First-principles data

## Ta2O3Cl3 (P4/mmm)
DFT-HSE06 results
computed electronic band gap: 1.8 eV